Computed values

Within RPBE//rev-vdW-DF2, Si$_{2}$H$_{6}$ on N(CH$_{3}$)$_{2}$-precovered Mo(321) (3.6 N(CH$_{3}$)$_{2}$/nm²) (surface cell area 1.11 nm²) (remark: the same calculation in rev-vdW-DF2 missed its lab check on clean surfaces; an adsorbed state may be short-lived; only a state on top of the layer, and a chemisorbed one may have been missed; it may split as it lands) is found to have a binding energy to the surface (negative if bound) of 0.19 eV.
Within r²SCAN+rVV10//rev-vdW-DF2, SiH$_{3}$CH$_{3}$ at the Si-terminated (111) surface of CoSi$_{2}$ precovered by 3.4 acac per nm² (1.49 nm² cell, acac: acetylacetonate) (remark: the same calculation in rev-vdW-DF2 missed its lab check on clean surfaces; the surface itself rearranges; the layer has a lower arrangement that the search missed) is found to have a binding energy to the surface (negative if bound) of -0.97 eV.
Within r²SCAN+rVV10//rev-vdW-DF2, CH$_{3}$C(CH$_{2}$)NH$_{2}$ adsorbate on NiAl(100), Al-terminated (remark: the same calculation in rev-vdW-DF2 missed its lab check) is found to have a binding energy to the surface (negative if bound) of -2.78 eV and a reaction energy to form it from the gases CH$_{4}$, NH$_{3}$ and H$_{2}$ of 0.86 eV.
Hf(NMe2)4 adsorbed on amorphous Si3N4 with 4.3 F and 4.3 NH per nm² (not dissociated, surface concentration 0.86E14 cm-2) was studied in r²SCAN+rVV10 (remark: not checked against measurements; one small patch, and a learned potential made the glass; the surface is metastable, as it has a lower form), where its ΔE$_{ads}$ (negative means binding) equals -1.39 eV.
AlCl adsorbed on Al/Rh-terminated RhAl(110) precovered with 5.9 Al(CH3) per nm² (1.01 nm² cell) was studied in rev-vdW-DF2 (remark: this method missed its lab check on clean surfaces), where its binding energy to the surface (negative if bound) equals -2.25 eV and its change in adsorption energy relative to the clean surface (positive = weaker binding) equals 0.79 eV.
TiCl4 adsorbed on Si-terminated C54-TiSi2(111) precovered with 17.6 H per nm² (1.36 nm² cell) was studied in r²SCAN+rVV10//rev-vdW-DF2 (remark: the same calculation in rev-vdW-DF2 missed its lab check on clean surfaces; the surface itself rearranges; the layer has a lower arrangement that the search missed; the search may have missed a lower arrangement of the layer; may include a further rebuilding of the surface), where its binding energy to the surface (negative if bound) equals -0.45 eV.
Within optB88-vdW//rev-vdW-DF2, Ti(N(CH3)2)2Cl2 adsorbed on Al-terminated Al3Ti(110) precovered with 2.9 N(CH3)2 per nm² (1.4 nm² cell) (remark: the same calculation in rev-vdW-DF2 missed its lab check on clean surfaces; the layer rearranges into a higher form than its reference, and a lower one may exist) is found to have a binding energy to the surface (negative if bound) of -0.83 eV and a change in adsorption energy relative to the clean surface (positive = weaker binding) of 1.40 eV.
N$_{2}$/chlorinated rutile-TiO$_{2}$(110) (Cl_t 2.6 nm⁻², Cl_br 2.6 nm⁻²) (not dissociated, surface concentration 0.87E14 cm-2) was studied in HSE06-D3//r²SCAN+rVV10 (remark: not checked against measurements; depends on the slab's thickness), where its ΔE$_{ads}$ (negative means binding) equals -0.42 eV.